First-principles data

compound & symmetry & system & functional & calculated electronic band gap [eV] & experimental value \\
\hline
Hf$_{2}$S$_{6}$Ti & P$\bar{3}$1m & ultrathin sheet, 1 layer & DFT-HSE06 & 1.59 & - \\
IrTi & - & (010) surface slab, about 8 Å thick ({110} on the underlying tetragonal axes), with Ni for the outermost Ir & DFT-PBEsol & 0.00 & - \\
Sc3Rh2Pt & P4/mmm & (101) surface, 9.1 Å film & DFT-PBEsol & 0.00 & - \\
Ni$_{2}$Si$_{2}$Y$_{3}$ & Immm & (100) surface plane, 10.0 Å film & vdW-DF3-opt2 & 0.00 & - \\
KNa$_{2}$P & Pmmn & (010) surface plane, 9.6 Å film & DFT-PBEsol & 0.42 & - \\
Ga5As4Sb & I-4 & (100) surface, 4.5 Å film & DFT-HSE06 & 0.00 & - \\
IrRh$_{2}$VY$_{2}$ & C2/m & - & DFT-HSE06 & 0.00 & - \\
NbNiSn & F$\bar{4}$3m & (110) surface plane, 8.4 Å film & DFT (LDA) & 0.00 & - \\
Cr$_{2}$V$_{3}$ & I4/mmm & (001) surface plane, 21.8 Å film & DFT-HSE06 & 0.00 & - \\
Co & - & (0001) surface slab, about 15 Å thick, with Ni for the outermost Co & DFT-PBEsol & 0.00 & - \\
BeO & F-43m & (110) surface, 8.1 Å film & DFT-HSE06 & 7.35 & bulk BeO (P63mc): band gap = 10.6 eV \\
AgInSe$_{2}$ & - & (11$\bar{2}$0) surface slab, about 9 Å thick (on the ordered crystal's own axes), with Te for the outermost Se & BEEF-vdW & 0.71 & - \\
V4N & Pm-3m & - & DFT-HSE06 & 0.00 & - \\
BRu & Immm & - & vdW-DF3-opt2 & 0.00 & - \\
CaGa$_{2}$Ni & Cmcm & - & DFT-r2SCAN & 0.00 & - \\
Cd$_{2}$Pb$_{6}$SSe$_{6}$Te & I4mm & - & WC & 0.00 & - \\